[HSE06 on r²SCAN geometries] amorphous Ga-Zn oxide (Ga:Zn = 1:1), Ga atom (bonded to 4 O at 1.81 to 1.89 Å) (the higher in coupling of 2 such), defect-free, quenched sample 1 (remark: such values missed their lab check; a learned potential made the glass): gallium-71 quadrupolar coupling C_Q = 19.7 MHz
[LAK on r²SCAN geometries] amorphous InGaZnO_x (In/Ga/Zn molar ratio 4/2/3), O atom (bonded to 1 In, 1 Ga and 2 Zn; 3.80 Å from the defect) at interstitial H (charge +1; as a hydroxyl; nearest metals Zn at 2.3 Å, Zn at 2.6 Å, Zn at 2.7 Å, In at 2.8 Å and In at 2.8 Å) (remark: such values missed their lab check; a learned potential made the glass): C_Q (e²qQ/h) of ¹⁷O = -1.65 MHz
[r²SCAN with semicore states] amorphous InGaZnO_x (In/Ga/Zn molar ratio 5/1/3), Zn atom (bonded to 4 O at 1.92 to 2.00 Å), non-defective cell, melt-quench realization 3 (remark: such values missed their lab check; a learned potential made the glass): ⁶⁷Zn NMR quadrupolar coupling parameter C_Q = 16.4 MHz
[a mean-field microkinetic model on r²SCAN+rVV10//rev-vdW-DF2 (worse than guessing on published processes)] thermal ALD of ruthenium films on Ru(0001) from Ru(CO)5, with HCHO as the second reactant, doses: 10 Pa for 2 s then 100 Pa for 10 s, with 5 s purges (remark: this model missed its lab check; the model has no sink for the precursor's carbon, so any that stays limits growth; no growth of Ru, with solid C favoured; that may be false, as this functional puts deposition too far uphill; a gap in growth may be false, as a full layer can jam in the model): net number of Ru atoms deposited per unit area per cycle at 400 °C = 0.00 atoms/nm²
[ωB97M-V//r²SCAN+rVV10] model SiOCH surface (methylated a-SiO2, 2.8 Si-CH3 and 1.4 OH per nm²) bearing O-MoOF3* formed from O-H* and MoOF4 with release of HF, H2 adsorbed, 1.45 nm² supercell (remark: not checked against measurements; one patch of a glass that a learned potential made; the reference surface relaxed to a lower form; the slab may have a lower form): molecular ΔE_ads (negative for binding) = -0.11 eV
[r²SCAN on HSE06 geometries] InGaZnO4 [P2/m], interstitial O, Ga and Zn ordered in rows, charge +1, spin 1/2, about Cs symmetry, nucleus: O with 1 O at 1.31 Å and 2 In at 2.27 Å, part of the defect, 1.31 Å from the atom with the most spin (remark: the state is in doubt; in a test radical the isotropic part was over 25% off the all-electron value): ¹⁷O Fermi contact term = -55.4 MHz, axial component of the ¹⁷O hyperfine tensor, (A∥ − A_iso)/2 = -73.0 MHz
[DD-PBE0 on r²SCAN geometries] single interstitial Mg atom in a-Al2SiO5, q = +2, midgap Fermi level, mean over the most stable site in each supercell (remark: not checked against measurements; a learned potential made the glass): solution energy relative to an isolated Mg atom = -4.63 eV
[HSE06 on r²SCAN+rVV10 geometries] substitutionally doped 2H-MoS2 (P63/mmc, As on S, site fraction 6.25%, N_As = 2.3×10²¹ cm⁻³), bulk layered structure, periodically repeated neutral impurities, r2SCAN+rVV10 lattice of the pure host, spin-orbit coupling not included (remark: this method missed its lab check): computed doped-minus-undoped band gap difference using the host-like band edges = -0.279 eV
[ωB97M-V//r²SCAN+rVV10] otherwise clean GaN(10-10), with one Al atom in the nearest like top site that isn't bonded to the site, reaction CH3* + H* → CH4(g) (recombinative desorption) at two bonded surface atoms (Ga-CH3 and N-H), 1.32 nm² surface cell (remark: not checked against measurements): ΔE_rxn (separated products) = 1.75 eV, ΔE(ads. products), pre-desorption reaction energy = 1.47 eV, ΔE_des of the gaseous product = 0.28 eV
[r²SCAN+rVV10] clean TiN(100), reaction acetone → C3H6O* (in which its C bonds to the surface's N), 1.16 nm² supercell (remark: not checked against measurements): adsorbed-product state energy with respect to the isolated reactants = -0.85 eV
[ωB97M-V/SMD//B3LYP-D4 with 12 explicit outer waters] complexation equilibrium [Ca(H2O)8]²⁺ + F⁻ ⇌ [CaF(H2O)7]⁺ + H2O in water (remark: this method missed its lab check; the method's mean absolute error on like measurements is 1.8 log units): log K for binding at 25 °C = 3.2, standard Gibbs free energy change for the reaction at 25 °C = -18.1 kJ/mol
[HSE06 on r²SCAN+rVV10 geometries] wz-GaN with Sc on 50% of all cation sites, added plane by plane to adjacent (0001) layers, stress: 0, cell: Ga24Sc24N48, polarization reversal path: lowest found without constraints, formula units switched: 48: computed E_g (at the transition state) = 3.3 eV
[one-shot HSE06 on r²SCAN+rVV10 orbitals and geometries] M-phase (P21/c) HfO2 (111) film with 5 layers of metal ions and vacuum on both sides, HCl adsorbed on both faces, 1 per 49 Å² on each (remark: not checked against measurements; sensitive to the arrangement of H): IP − IP_bare (each from the bulk valence band edge and averaged over both faces) = 0.76 eV
[r²SCAN with HSE06 band edges + a polaron self-interaction correction] bixbyite In2O3, Na-on-In substitution (NaIn), Wyckoff 24d, CN = 6 (O), d_avg = 2.19 Å (remark: a charge may not be stable): zero-phonon line for electron capture in charge state -1 = 1.08 eV, Franck–Condon shift for electron capture at charge -1 = 0.96 eV, average phonon energy for electron capture in charge state -1 = 46 meV, lower limit of the Huang-Rhys parameter for electron capture at q = -1 = 20.8, classical nonradiative multiphonon (NMP) barrier for electron capture in charge state -1 = 0.00 eV
[optB88-vdW//r²SCAN+rVV10] clean tungsten (110) surface, reaction [C4H10O3P]H* + Hf(MeCp)2Me(OMe) → [C4H10O3P]Hf(MeCp)2(OMe)* + CH4 (Hf(MeCp)2Me(OMe) = methoxo(methyl)bis(methylcyclopentadienyl)hafnium) at a full inhibitor layer of butylphosphonic acid (bound by BuPO3H2 → PC4H10O3* + ½ H2; 5.4 per nm²), less one molecule per cell,, 1.48 nm² supercell (remark: not checked against measurements; a spectator ligand has slipped on or left its metal; the reference layer relaxed to a lower form): adsorbed-product state energy with respect to the isolated reactants = 0.15 eV, reaction energy from the separated reactants to the separated products = 0.08 eV
[PBEsol ΔSCF on r²SCAN geometries] α-GaN, S–N complex (S_N–N_i), charge 0, atom: N with 1 S at 1.64 Å and 3 Ga at 1.87 to 2.28 Å, 1.6 Å from the defect (remark: such values missed their lab check): binding-energy shift of the N 1s photoemission peak from its position in the defect-free material = -0.41 eV
[PBEsol] Cl in place of Si at the WSi2(110) (tetragonal) / TiN(111) (N-terminated) coincidence interface, one solute atom per 0.71 nm², with TiN strained 1.2% and 0.4% to fit a 4:9 surface-cell match at 0.2° rotation (remark: the same calculation in r2SCAN missed its lab check; an idealized interface, with no sites tried inside the TiN): Rice-Wang change in work of separation per solute atom, solute on the TiN fracture surface (negative if embrittling) = -0.23 eV
[LDA on r²SCAN geometries] cubic RuSi [Pm-3m], anti-phase boundary on the (110) plane, R = 1/2[1-11], after in-plane sliding away from the ideal structure (remark: the same calculation in r2SCAN missed its lab check): fault energy per unit area = 331 mJ/m²
[transition-state theory on CCSD(T)//PBE0-D3(BJ)] the gas-phase reaction BF3 + NH3 → BF2(NH2) + HF (remark: not checked against measurements; the barrier from the reactants' complex may be much higher): log10 of the rate per molecule in s⁻¹ at a co-reactant partial pressure of 100 Pa and 200 °C = -5.2, log10 of the rate per molecule in s⁻¹ at a co-reactant partial pressure of 100 Pa and 300 °C = -3.8, log10 of the rate per molecule in s⁻¹ at a co-reactant partial pressure of 100 Pa and 400 °C = -2.8
[rev-vdW-DF2] inward diffusion of H at the Al-terminated Al3Ta(110) surface, the most weakly bound atom of an adsorbed layer of 10.0 H atoms/nm² (7 per cell), with the others left on the surface, from its most stable site up to 2.15 Å deep to that 2.15 to 5 Å deep (remark: not checked against measurements; a lower route may have been missed): energy barrier for the entire pathway, neglecting zero-point vibrational energy = 1.01 eV, barrier zero-point correction ΔZPE = -0.03 eV, rate prefactor ν at 300 °C = 1.2e+13 s⁻¹
[r²SCAN ΔSCF on r²SCAN+rVV10 geometries] bare Si(100), with buckled dimers (p(2×2)), C atom (bonded to H and 2 C, and to Si of the surface; one of 4 alike) of intact adsorbed benzene, coverage 0.85 per nm² (remark: not checked against measurements): core-level C 1s binding-energy shift (relative to C bonded to H and 2 C in gaseous C6H6) = -1.04 eV, initial-state part of the C 1s shift (relative to C bonded to H and 2 C in gaseous C6H6) = 1.18 eV, final-state (screening) part of the C 1s shift (relative to C bonded to H and 2 C in gaseous C6H6) = -2.22 eV
[r2SCAN] fluorine incorporated in place of oxygen in an amorphous oxide of In, Ga and Zn in the atomic ratio 1:3:6, O site with Ga–O = 1.79 Å and Zn–O = 1.90, 2.00 Å before defect formation (remark: a learned potential made the glass; not checked against measurements; one site in one model; in a larger cell the conduction band may take its electrons; a lower form of another sort isn't counted): E_CBM - E(+/-) = -0.66 eV
[r2SCAN] interstitial Al in a-SiCN:H with 21 at.% H, q = 0, cell-to-cell mean (remark: not checked against measurements; the glass is a bond-switching model; the guest binds to a flaw of the glass in some cells; charge or spin leaves the guest in some cells; a lower path may be missing): barrier for 10 Å migration out of its deepest site = 5.48 eV
[r²SCAN+rVV10] Bi monomer on Ir(111) (remark: this method missed its lab check on barriers): surface migration energy by the hopping mechanism, easiest direction = 0.266 eV